Simulation summary

Crystal & Symmetry & Case & Theory & Work function [eV] \\
\hline
NaTl & Fd-3m & (001) surface, 11.2 Å film & DFT-PBE & 2.52 \\